DFT results

Ag at the Σ5 (001) twist grain boundary in fcc Ir, one solute atom per 0.74 nm² / RPBE (remark: only its sign in r2SCAN was checked against measurements) / Rice-Wang strengthening energy per solute atom (positive = strengthening, negative = embrittling), solute in its most stable site on either fracture surface -1.20 eV
Ru-doped Σ5 (310)[001] symmetric tilt grain boundary of bcc W, one solute atom per 0.79 nm² / r2SCAN (remark: only its sign was checked against measurements) / Rice-Wang strengthening energy per solute atom (positive = strengthening, negative = embrittling), solute in its most stable site on either fracture surface -0.70 eV / areal change in separation energy caused by the solute, for the most favorable site on either fracture surface -0.14 J/m^2
Zn at the coincidence boundary between Ru (0001) and WC-prototype TaN (0001) terminated by N, one solute atom per 1.01 nm², matched at 16:13 surface cells, rotated by 13.9°, TaN strained by 2.2% and 2.2% / PBEsol (remark: the same calculation in r2SCAN missed its lab check; an idealized interface, with no sites tried inside the TaN; the fracture surfaces are metastable) / change in ideal work of separation per segregant atom, Rice-Wang thermodynamic model, segregant on the Ru fracture surface (negative if embrittling) -0.33 eV
atom of molybdenum replacing nickel at the coincidence interface joining the (110) face of NiAl to the (0001) face of ruthenium, one solute atom per 0.93 nm², matched at 8:15 surface cells, rotated by 30°, Ru strained by -0.2% and -2.2% / RPBE (remark: the same calculation in r2SCAN missed its lab check; an idealized interface, with no sites tried inside the Ru; the conductor would break within itself first) / Rice-Wang ΔW_sep per solute, solute retained on the cleaved NiAl surface (< 0 embrittling) 0.62 eV